Q: What does r2SCAN+rVV10 give for Sr6Te5Se in C2/m, no. 12?
A: The Sr root mean square displacement (1D RMSD) at 0 K is 0.045 Å, the Te root mean square displacement (1D RMSD) at 0 K is 0.041 Å and the Se root mean square displacement (1D RMSD) at 0 K is 0.046 Å.